Crystal	Space group	System	Functional	Remark	Result
Zn₃MgSe₄	P-43m	point defect As_Mg, ordered phase of the alloy	DD-RSH-CAM	-	highest stable charge q 3 e; lowest stable charge state -1 e
Zn₄SeS₃	P-43m	point defect Niᵢ, ordered phase of the alloy	DD-RSH-CAM	a lower state may be missing; a further charge may be stable; this method missed its lab check	highest stable charge q 2 e; lowest stable charge state 0.00 e
wurtzite BeO	P63mc	interstitial Pd	DD-RSH-CAM	a further charge may be stable; a lower state may be missing; this method missed its lab check	highest stable charge q 4 e; lowest stable charge state -4 e
B-Nb₂O₅	C2/c	point defect Kᵢ	HSE06 hybrid DFT	a lower state may be missing; a further charge may be stable; this method missed its lab check	highest stable charge q 1 e; lowest stable charge state 0.00 e
Al₃InAs₄	P-43m	point defect Nb_In, ordered phase of the alloy	r2SCAN with HSE06 band edges	a charge may not be stable	highest stable charge q 2 e
AlGa₇As₈	F-43m	point defect Kᵢ, ordered phase of the alloy	HSE06 hybrid DFT	a lower state may be missing; this method missed its lab check	highest stable charge q 1 e; lowest stable charge state 0.00 e
InSb	-	point defect Cd_In	r2SCAN+rVV10 with HSE06 band edges	this method missed its lab check	highest stable charge q 0.00 e; lowest stable charge state -1 e
monoclinic As2Se3	P21/c	Nb on As's site, on the 4e site with 3 Se neighbours at a mean 2.43 Å	r2SCAN+rVV10 with HSE06 band edges	-	highest stable charge q 2 e; lowest stable charge state -2 e
Ge4Se3S	P-1	Ag on Ge's site, an ordered alloy, on the 2i site with 1 S + 2 Se neighbours at a mean 2.53 Å	DD-RSH-CAM	a further charge may be stable; this method missed its lab check	highest stable charge q 0.00 e; lowest stable charge state -1 e
galena (PbS)	Fm-3m	point defect Re_Pb	r2SCAN+rVV10 with HSE06 band edges	a further charge may be stable; this method missed its lab check	highest stable charge q 2 e
luzonite AlGa₃As₄	-	point defect Bi_Ga, ordered phase of the alloy	r2SCAN with HSE06 band edges	a charge may not be stable	highest stable charge q 2 e
InAl7N8	Cm	Nb on Al's site, an ordered alloy, on the 4b site with 4 N neighbours at a mean 1.90 Å	HSE06 hybrid DFT	-	highest stable charge q 2 e; lowest stable charge state 0.00 e
TiZrPb₂O₆	R3m	point defect Ag_Ti	DD-RSH-CAM	a further charge may be stable	highest stable charge q 1 e; lowest stable charge state -3 e
ZnMgSe₂	P-4m2	point defect Pᵢ, ordered phase of the alloy	HSE06 hybrid DFT	a lower state may be missing; the guest may have taken a host atom's site; this method missed its lab check	highest stable charge q 3 e
ZrHfO₄	P2₁	point defect Agᵢ, ordered phase of the alloy	DD-RSH-CAM	a further charge may be stable; a lower state may be missing; the carriers may be the host's own; this method missed its lab check	highest stable charge q 3 e; lowest stable charge state -1 e
α-quartz GeO₂	-	point defect Pd_Ge	DD-RSH-CAM	a further charge may be stable; the carriers may be the host's own; a charge may not be stable	highest stable charge q 4 e